* near-interfacial H_i defect in an a-Al2O3/a-InGaZn4O7 stack, distance to interface 2 = 6.9 Å, in a-InGaZn4O7, CN(O) = 1 at q = +1, CN(In) = 1 and CN(Zn) = 1 at q = -1: HSE06 (remark: one site in one model; shallow levels aren't counted; includes a wider rearrangement of the stack) charge state stable throughout the band gap of amorphous InGaZn4O7 1 e
* oxygen vacancy (V_O) close to the interface between amorphous HfO2 and amorphous InGaZn4O7, within non-crystalline HfO2, 0.2 Å from interface no. 1: HISS (remark: one site in one model; shallow levels aren't counted; the defect moves or rebonds away from this site; a lower structure may be missing) charge state stable throughout the band gap of amorphous InGaZn4O7 2 e